{"compound": "Co3CuMg2", "space_group": "P3m1", "system": "at 4.5 GPa", "method": "PET-OMat-S (machine-learned potential)", "volume [A^3/atom]": 12.8}
{"compound": "AlIr6Zr", "space_group": "P4/mmm", "system": "+1% uniaxial strain along [001]", "method": "r2SCAN", "average strain perpendicular to the loading direction [%]": -0.379}
{"compound": "AgCu3Ru2", "space_group": "Amm2", "method": "HISS", "volume [A^3/atom]": 13.5}
{"compound": "Sn2VSe4Te2", "space_group": "P3m1", "method": "r2SCAN+D3(BJ)", "N(E) within ~0.2 eV of EF [states/eV per atom]": 0.453}